Calculated properties

At the HSE06 ΔSCF level, an O atom (bonded to 2 Si at 1.67 to 1.71 Å and 1 Zn at 2.21 Å; 0.5 Å into the amorphous SiO2 from the interface) in a stack of model 2 of an amorphous SiO2 film on amorphous InGaZnO4 (remark: atoms' shifts narrowly missed their lab check; one small model of the interface; includes this model's interface dipole) shows an O 1s BE shift (reference: mean peak position inside the amorphous InGaZnO4 film) of 2.26 eV.
At the DFT (r2SCAN) level, a Zn atom (bonded to 4 O at 1.94 to 2.00 Å) in amorphous In-Ga-Zn-O (In:Ga:Zn = 1:1:4) (quenched structure 1, no defects) (remark: such values missed their lab check; a learned potential made the glass) shows a ⁶⁷Zn NQCC (C_Q) of 10.4 MHz and an asymmetry parameter of the nuclear quadrupole interaction of 0.63.
According to r2SCAN+rVV10, a shorted capacitor of polar (Pca21) HfO2 (001) between Co-ended CoSi2(001) electrodes (8 cation planes thick, fluorite-type CoSi2 strained to fit the film, abrupt single-domain model, polarization counted from cubic fluorite) (remark: not checked against measurements; the electrode is strained by up to 5.6%) has an out-of-plane electric field in the film (negative when opposite to the polarization) of 7.2 MV/cm.
According to transition-state theory on HSE06-D3(BJ)//r2SCAN+rVV10, the etch step (*O)2SiF2 + HF(g) + HF(g) → (*O)SiF3 + *OH + HF(g) (HF breaking the Si-O back bond, with a second HF as the proton's relay; once the site has reacted with 1 HF) on hydroxylated α-cristobalite SiO2(101) with 4.9 single silanols per nm² (surface unit cell of 1.63 nm²) (remark: r2SCAN+rVV10 missed its lab check on barriers; a higher saddle may lie on the way) has a log10 of the rate constant (s⁻¹) from the adsorbed state at 25 °C of -13.3, a log10 of the rate constant (s⁻¹) from the adsorbed state at 250 °C of -2.7 and a log10 of the rate constant (s⁻¹) from the adsorbed state at 600 °C of 2.9.
At the DFT-PBEsol level, AlN, layered hexagonal, buckling suppressed by constraint, In dopant on 33.3% of cation sites (epitaxial constraint: wurtzite-phase (0001), biaxial strain +2%, single quasirandom configuration, Al32In16N48) (remark: not checked against measurements) shows a unit-cell dimension a of 3.311 Å and a cell parameter c of 4.733 Å.
According to rev-vdW-DF2, crystalline Ga(C7H13N)Cl2H (C7H13N SMILES: C1CN2CCC1CC2) (molecular crystal, space group Pbcm, 4 formula units per primitive cell) has a mean Ga–Cl bond distance of 2.213 Å, a mean Ga–N bond distance of 2.044 Å, a shortest intermolecular H···H distance of 2.10 Å, an intermolecular d_min(Cl···H) of 2.77 Å, an intermolecular d_min(C···H) of 2.91 Å and an intermolecular d_min(Ga···C) of 4.26 Å.
According to scalar-relativistic PBE0, an isolated pair of neutral Be and La atoms (lowest electronic state found, relative to the separate atoms) (remark: not checked against measurements) has a V(r = 0.4 Å) of 902.1 eV, a V(r = 0.45 Å) of 671.1 eV, a V(r = 0.5 Å) of 506.5 eV, a V(r = 0.6 Å) of 296.2 eV, a V(r = 0.7 Å) of 181.1 eV and a V(r = 0.8 Å) of 116.6 eV.
According to DFT (r2SCAN), F at the Rh(111)/N-terminated wurtzite AlN(000-1) coincidence interface (0.75 nm² of interface per solute atom, surface cell ratio 4:3, relative rotation 30°, residual AlN strain -0.1% / -0.1%) (remark: this method missed its lab check; an idealized interface, with no sites tried inside the AlN; a lower, rearranged form isn't counted; a lower, rearranged form on a fracture surface isn't counted; includes a transfer of charge that parted faces wouldn't have) has a Rice-Wang change in work of separation per solute atom, solute on the AlN fracture surface (negative if embrittling) of -1.65 eV and a change in work of separation per unit area, solute on the AlN fracture surface of -0.35 J m⁻².